Crystal & Symmetry & System & Method & Remark & Surface energy γ [J/m²] \\
\hline
copper chromate (CuCrO$_{4}$) & Cmcm, #63 & (0 1 0) face & r2SCAN+U+rVV10 & - & 0.45 \\
NaAlO2 & P41212 & (101) surface & r²SCAN & - & 1.38 \\
Hf4Ir2Pd2Sn2SbAs & R3m & (01-18) surface & r²SCAN & may be polar & 1.93 \\
Ti$_{3}$Ta$_{4}$Ni$_{19}$Te$_{2}$ & P$\bar{4}$m2, #115 & (0 0 1) face, spin-unpolarized & r²SCAN & - & 0.06 \\
Sr$_{5}$Ge$_{2}$ & C2/c, #15 & (1 0 0) face & r²SCAN & - & 0.50 \\
NiPd$_{3}$ & P4/nmm, #129 & (1 0 1) face & r²SCAN & - & 1.81 \\
LaAl$_{3}$C$_{3}$ & P6$_{3}$/mmc, #194 & (10$\bar{1}$1) face & r2SCAN+rVV10 & - & 1.70 \\
scandium zirconate (Sc$_{4}$Zr$_{3}$O$_{12}$) & P$\bar{1}$, #2 & (1 1 2) face & r²SCAN & - & 0.99 \\
Mg$_{3}$Zr$_{9}$O$_{2}$ & P321, #150 & (11$\bar{2}$2) face & r²SCAN & - & 1.49 \\
Y$_{6}$Mg$_{6}$N$_{4}$Se$_{7}$Br$_{2}$F$_{2}$ & C2/m, #12 & (1 3 2) face & r²SCAN & - & 0.62 \\
L21 Co$_{2}$TiSi & - & (1 1 1) face & r²SCAN & - & 2.75 \\
Zr5As3O & P63/mcm & (11-22) surface & PBEsol & - & 1.42 \\
Fe2CoSi3 & Cmmm & (131) surface & r²SCAN & - & 1.44 \\
Ca$_{5}$SnTe$_{6}$ & P$\bar{3}$m1, #164 & (01$\bar{1}$4) face & r2SCAN+rVV10 & - & 0.43 \\
Y2GaHf3N3 & Cmcm & (130) surface & r²SCAN & - & 1.56 \\
ZrPt & P4/nmm, #129 & (0 0 1) face & r²SCAN & - & 1.48 \\